Calculated properties

Crystal & Symmetry & Theory & Remark & Energy of mixing from ZnGeN2 and ZnSiN2 in the Pna21 structure [meV/atom] \\
\hline
Zn2SiGeN4 & Pc & GGA-PBEsol & doubtful: it includes the strain energy of another functional's geometry & 2.445 \\